Calculated properties

[LDA] CuZnOS (11-20) surface (No. 156), 6.6 Å slab: DOS within ~0.2 eV of EF = 0.466 states/eV per atom